Simulation summary

GaN(10-10) terminated with one F per top Ga and one H per top N, after adsorption of 4.1 HF per nm², 0.99 nm² cell
functional: r2SCAN+rVV10
remark: a rebuilt layer, which a real surface needn't reach; from a provisional projection
ICOHP(F-Ga), mean for added F bonded to 2 Ga: -4.21 eV
mean fluorine–gallium bond order (ICOBI) for added fluorine bound to 2 Ga: 0.37